Simulation summary

RPBE//r²SCAN+rVV10 gives the removal of one surface atom as HfF4(g) on rearranged form of amorphous HfO2 with F, after adsorbing 3.3 HF per nm² (1.20 nm² cell) (remark: not checked against measurements; a rebuilt layer, which a real surface needn't reach; an upper bound; one patch of a glass that a learned potential made) a lowest removal energy found among the sites, with any ligands supplied by the surface of 2.05 eV.
HSE06//r²SCAN+rVV10 gives the removal of one surface atom as SnCl4(g) on hydroxylated rutile SnO2(110), with 4.7 terminal OH and 4.7 bridging OH per nm², after replacing 4.7 OH per nm² by Cl (cell area 1.29 nm²) (remark: not checked against measurements; an upper bound; sensitive to the slab's thickness) a lowest removal energy found among the sites, with any ligands supplied by the surface of 5.45 eV.
r²SCAN+rVV10 predicts that the removal of one surface atom as SiCl4(g) on initially bare Si0.5Ge0.5(100), with buckled dimers (p(2×2)), after adsorbing 6.5 HCl per nm² (cell area 1.23 nm²) (remark: not checked against measurements; a rebuilt layer, which a real surface needn't reach; an upper bound; one random arrangement of the alloy) has a lowest removal energy found among the sites, with any ligands supplied by the surface of 2.53 eV.
rev-vdW-DF2//r²SCAN+rVV10 predicts that the removal of one surface atom as Ru(g) on clean Ru(0001) surface after uptake of 4.0 S atoms/nm² (cell area 0.76 nm²) (remark: not checked against measurements; an upper bound) has a lowest removal energy found among the sites, with any ligands supplied by the surface of 9.17 eV.
rev-vdW-DF2//r²SCAN+rVV10 predicts that the removal of one surface atom as ZrF4(g) on fluorinated ZrO2(-111) (monoclinic, rearranged, with F) following O → 2 F substitution at 4.5 sites/nm² (cell area 1.33 nm²) (remark: not checked against measurements; a rebuilt layer, which a real surface needn't reach; an upper bound) has a lowest removal energy found among the sites, with any ligands supplied by the surface of 1.91 eV.
rev-vdW-DF2//r²SCAN+rVV10 gives the removal of one surface atom as Cu(g) on initially bare Cu(111), after adsorbing 4.6 O per nm² (0.66 nm² cell) (remark: not checked against measurements; an upper bound) a lowest removal energy found among the sites, with any ligands supplied by the surface of 4.49 eV.
HSE06//r²SCAN+rVV10 predicts that the removal of one surface atom as AlCl3(g) on α-Al2O3(0001) following HCl adsorption on the bare surface to θ = 10.2 nm⁻² (cell area 1.37 nm²) (remark: not checked against measurements; a rebuilt layer, which a real surface needn't reach; an upper bound) has a lowest removal energy found among the sites, with any ligands supplied by the surface of 0.64 eV.
r²SCAN+rVV10 predicts that the removal of one surface atom as SiF4(g) on rearranged amorphous SiO2 surface with free OH at an adsorbed HF coverage of 5.5 nm⁻² (cell area 1.45 nm²) (remark: not checked against measurements; a rebuilt layer, which a real surface needn't reach; an upper bound; one patch of a glass that a learned potential made) has a lowest removal energy found among the sites, with any ligands supplied by the surface of 0.97 eV.